Compound	Symmetry	Case	Theory	Result
Al4Ni3Ru2W	P4mm	uniaxial strain ∥ [110]: +1%	DFT (r2SCAN)	computed VBM–CBM gap 0.00 eV
AgNiIn2	P3m1	-	DFT (PBEsol)	a-axis lattice constant 3.148 Å; c-axis length 8.673 Å; theoretical density 8.840 g/cc; mean nearest-neighbor separation 2.673 Å